orthorhombic YFBr2 in Immm, two-dimensional (2D) nanosheet, 2-layer stack by rVV10 => ionisation energy 7.44 eV